Computed values

ωB97X-D3(BJ) run on gas-phase oxygen transfer Rh(hfac)(CO)2 + N2O → RhO(hfac)(CO)2 + N2, hfac: hexafluoroacetylacetonate finished: Hirshfeld partial charge on the Rh atom of the first reactant = 0.25 e, N–O interatomic distance for the bond undergoing reaction in the second reactant = 1.18 angstrom, MBO of the reacting N–O bond in reactant 2 = 1.74, Hirshfeld charge q(N) at the reaction centre of the second reactant = 0.22 e